hexagonal Ir<sub>3</sub>RuCo<sub>3</sub> (space group P6<sub>3</sub>/m) by r²SCAN => maximum sphere-projected spin moment 2.00 μB
tetragonal AgFeHf<sub>2</sub> (space group P4/mmm) by r²SCAN => maximum sphere-projected spin moment 1.71 μB
Sr3LaMn4O12 (space group Pmm2) by r2SCAN+U => maximum sphere-projected spin moment 2.81 μB, average spin splitting within 1 eV below the valence band maximum 0.005 eV, splitting between spin-up and spin-down bands averaged over the bottom 1 eV of empty states 0.001 eV, E(best non-AM order) − E(best AM order) 0.1 meV per magnetic atom
rhombohedral Cs<sub>2</sub>PaB<sub>2</sub>O<sub>6</sub> (space group R-3m) by r²SCAN => maximum sphere-projected spin moment 0.79 μB